Simulation summary

With r²SCAN, we obtain for an In atom (neighbours O at 2.09, 2.11, 2.11, 2.16 and 2.39 Å; nearest metal Zn at 3.13 Å; 3.92 Å from the defect) at interstitial H (charge +1; as a hydroxyl; nearest metals Zn at 2.3 Å, Ga at 2.4 Å, Zn at 2.4 Å, In at 2.6 Å and Zn at 2.7 Å) in amorphous InGaZnO4 (cooled at 3 K/ps) (remark: not checked against measurements; a learned potential made the glass; without the cell's charged background, about 0.2 eV higher per unit of positive charge; with the core hole its sign may differ) an initial-state In 1s binding-energy shift (relative to its element's mean in the defect-free film) of 0.41 eV and an initial-state In 1s binding-energy shift (relative to the same atom without the defect) of 0.47 eV.